DFT results

LDA+U run on Fe2ZrWO8 in Amm2, #38 (remark: not the ground state) finished: magnetic moment per atom = 0.83 μB/atom
PBE run on Dy3Co4Sn4 in Immm, #71 finished: formation energy from the elements = -0.36 eV/atom
rev-vdW-DF2 run on boron nitride (BN) in Fmm2, #42, +1% uniaxial strain along [010] finished: length of lattice vector a = 2.512 angstrom, lattice parameter b = 6.623 angstrom, lattice constant c = 4.345 angstrom, D_calc = 2.280 g/cc, average nearest-neighbor distance ⟨dNN⟩ = 1.449 angstrom, shortest N nearest-neighbour distance = 1.449 angstrom [measured: unstrained BN (phase not stated): density 2.3 g/cm³ (ceramic, 298 K)]
TPSS run on CoAuSi2 in Pmn21, -3.6% uniaxial strain along [100] finished: D(E) averaged from about 0.2 eV below to about 0.2 eV above EF = 0.371 states/eV per atom
WC run on MgZnSe2 in Pmn21, #31 finished: wavenumber of the lowest-lying optical phonon at the Brillouin zone centre (negative if imaginary) = 48.74 cm^-1
PBE run on Hg2ZnSe2Te in Immm finished: calculated band gap = 0.00 eV
SevenNet-l3i5 (machine-learned potential) run on InAl3O6 in R-3, #148 finished: incompressibility = 170 GPa
PBE+D3 run on BaAu2Se2 in I4/mmm (remark: without LO-TO splitting) finished: highest Γ-point phonon frequency = 147 cm^-1
PBEsol run on TiNiSi2 in P4/mmm, #123, +3% uniaxial strain along [001] finished: strain averaged over the two transverse directions = -0.831 %
HSE06@PBE run on MgGeC2N4 in C2/m, #12 finished: calculated band gap = 1.62 eV
GW (G0W0 from PBE) run on zinc-blende cadmium sulfide finished: calculated band gap = 1.98 eV [measured: band gap 2.4 eV (sphalerite)]
SevenNet-l3i5 (machine-learned potential) run on RuCoNiSi6 in P3m1, #156, +2.25% shear strain between [11-20] and [0001] finished: energy relative to the unstrained structure = 0.734 meV per atom, shearing stress (τ) = 0.767 GPa